Calculated properties

HfZrPtS3Se3 (Cm); TASK; theoretical band gap: 1.30 eV
FeAlO4 (I41md); OFR2 (remark: doubtful: it includes the strain energy of another functional's geometry); enthalpy of formation: -1.92 eV atom⁻¹
Y4Hf3Zr3O18 (Cm), at 7.5 GPa; BEEF-vdW; volume: 13.8 Å³ per atom
Pb2CdSnTe4 (R3m), at 2 GPa; DFT (PBEsol); volume: 30.0 Å³ per atom
Si2H2Cl4 (P21/c), at 2 GPa; HSE06+D3; theoretical band gap: 5.79 eV
C4H5N3O2 (P1); HSE06+D3(BJ); theoretical band gap: 3.51 eV
FeNiAs (P-62m), parallel spin configuration; r2SCAN meta-GGA (remark: doubtful); volume: 12.8 Å³ per atom
TaWS2Te2 (P3m1); DFT-LDA; theoretical band gap: 0.00 eV
LaScH2I4 (C2/m); r²SCAN+D3(BJ); enthalpy of formation: -1.49 eV atom⁻¹
Mn2Ni3 (R-3m); SOGGA11 (remark: doubtful: the run may have ended in a false, metastable or unconverged electronic or spin state); net spin moment: 0.00 Bohr magnetons per atom
GeSc2HfO6 (P-6m2), on the lattice of CdSc2HfO6; DFT-LDA; theoretical band gap: 0.00 eV
TiPt (R-3m); HSE06 hybrid DFT (remark: doubtful: it includes the strain energy of another functional's geometry); enthalpy of formation: -0.65 eV atom⁻¹